CsYTe2 (space group R-3m); r²SCAN+rVV10; formation energy -1.66 eV per atom
LaPa3O9 (space group P3m1, no. 156); r2SCAN meta-GGA; density 8.95 g/cm³; energy above competing phases 21 meV/atom; cohesive energy 7.63 eV/atom
TeICl (space group P21/m, no. 11); r²SCAN+D4; density 4.83 g/cm³; energy above competing phases 73 meV/atom
CsAgTe (space group P63/mmc, no. 194); DD-RSH-CAM with spin-orbit coupling; calculated excess of the least direct gap over the band gap by DD-RSH-CAM 0.00 eV